triclinic Br4 Cl1 I1 Lu2 (P1) / optB88-vdW (remark: doubtful) / effective mass of electrons: 0.94 m_e
Mg2HfPt3 (P4/mmm) / r2SCAN+SOC / E_form: -0.95 eV atom⁻¹
orthorhombic H1 Li1 Pr2 S3 (Immm) / PBEsol+SOC / mean density of states in a window of roughly ±0.2 eV centred on EF: 2.265 states/eV per atom / largest single-site spin moment (m_max): 1.872 μB / largest magnitude of the atomic orbital moment μL: 1.711 μB
monoclinic Cs1 F4 K1 O2 W1 (Cm), biaxial ε∥ = +3%, (001) plane / PBEsol / average high-frequency dielectric constant: 2.435 / n_avg (long-wavelength limit, mean over directions): 1.560